At the HSE06 hybrid DFT level, Sr3Al2Ge3 in Cmcm shows a calculated electronic band gap of 0.0 eV.